DFT results

We ran mBEEF on a (001) slab of Ba3Pd3Cu (about 15 Å thick (on the ordered crystal's own axes), with Pt for the outermost Pd) and found that its work function is 2.42 eV.

We ran PBEsol+SOC on a (110) slab of NaCl-type PuBi (6.7 Å film) (remark: not the ground state) and found that its work function is 3.46 eV.

When a (11-20) slab of CaScB4 [P6/mmm] (7.9 Å film) is calculated with PBEsol, the work function is 3.38 eV.

When a (010) slab of Ta2WMo2 [Fmm2] (6.8 Å film) is calculated with r2SCAN+SOC, the work function is 4.81 eV.

We ran LDA on a (010) slab of RbKPt2O4 [Amm2] (7.1 Å film) and found that its work function is 3.77 eV.

We ran PBEsol on a (100) slab of LaNi2BiSb [P4/nmm] (9.1 Å film) and found that its work function is 3.99 eV.

When a (10-10) slab of ScTi2Zn6 [P6/mmm] (6.4 Å film) is calculated with HSE06, the work function is 4.59 eV.

When a (10-11) slab of RuPt [R-3m] (4.7 Å film) is calculated with PBEsol, the work function is 5.42 eV.

When a (100) slab of ScRh2Si2 [I4/mmm] (7.9 Å film) is calculated with MGGAC, the work function is 4.54 eV.

When a (100) slab of Cu8In [I4/mmm] (7.8 Å film) is calculated with HISS, the work function is 4.43 eV.

When a (10-10) slab of BaRuV2O8 [P-3m1] (14.3 Å film) is calculated with HISS (remark: doubtful: this k-mesh is coarse for a metal), the work function is 5.17 eV.

When a (001) slab of Au2Ag3Zn6 (about 10 Å thick (on the ordered crystal's own axes), with Hg for the outermost Au) is calculated with PBEsol+D3(BJ), the work function is 4.48 eV.

We ran HISS on a (100) slab of Y2Rh2Zn [Immm] (10.2 Å film) and found that its work function is 3.37 eV.

When a (110) slab of Ti2CO [I41/amd] (7.5 Å film) is calculated with r2SCAN, the work function is 3.05 eV.

We ran WC on the (110) surface of Ag3Cu [P4/mmm] (4.0 Å film) and found that its work function is 4.44 eV.

When a (101) slab of AgZn4 [I4/mmm] (8.2 Å film) is calculated with HSE06, the work function is 4.28 eV.